Calculated properties

The reaction O-H* + AlMe3 → O-AlMe2* + CH4 (first ligand exchange) on α-cristobalite SiO₂(101) with 2.4 OSiMe3 and 2.4 OH per nm² (calculated in a cell of 1.63 square nanometers) was studied in HSE06-D3(BJ)//r²SCAN+rVV10 (remark: not checked against measurements), where its pre-reaction adsorption energy (negative = energetically favorable) equals -0.95 eV, its reaction energy after byproduct desorption, relative to the separated reactants equals -2.15 eV and its reaction energy from isolated reactants to adsorbed products (before desorption) equals -1.96 eV.

The reaction GeH3SiH3(g) + H* → GeH3* + SiH4(g) (exchange with a surface group; the molecule's Ge atom gives one of its own H atoms to the leaving group, and takes the surface's) at a surface Si atom on H-covered Si(001)-2×1 (2.36 nm² cell) was studied in HSE06-D3(BJ)//r²SCAN+rVV10 (remark: not checked against measurements), where its pre-reaction adsorption energy (negative = energetically favorable) equals -0.53 eV, its reaction energy after byproduct desorption, relative to the separated reactants equals -0.39 eV, its reaction energy from isolated reactants to adsorbed products (before desorption) equals -0.62 eV and its ΔE for desorption of the volatile product equals 0.22 eV.

The etch step (*Ge)GeH(OH)2 + HF(g) → *GeH + GeHF(OH)2(g) (HF breaking the last Ge-Ge back bond) on hydrogen-terminated germanium (111) with one Ge-H bond per top-layer atom (computational cell spanning 1.25 nm² in the surface plane) was studied in r²SCAN+rVV10 (remark: not checked against measurements), where its energy of adsorption before reaction (negative = favourable) equals -0.58 eV, its reaction energy ΔE_r (free reactants → free products) equals -0.09 eV, its reaction energy from separated reactants to adsorbed products equals -0.34 eV and its energy required to desorb the volatile reaction product equals 0.25 eV.

The reaction N-H* + SiMe(OMe)3 → N-SiMe(OMe)2* + MeOH (first ligand exchange) on β-Si₃N₄(0001) surface with 6.0 NH₂/nm² and 6.0 NH/nm² (calculated in a cell of 1.50 square nanometers) was studied in HSE06-D3(BJ)//r²SCAN+rVV10 with a ωB97M-V cluster correction (remark: not checked against measurements), where its pre-reaction adsorption energy (negative = energetically favorable) equals -0.69 eV, its reaction energy after byproduct desorption, relative to the separated reactants equals -0.15 eV, its reaction energy from isolated reactants to adsorbed products (before desorption) equals -0.27 eV and its ΔE for desorption of the volatile product equals 0.12 eV.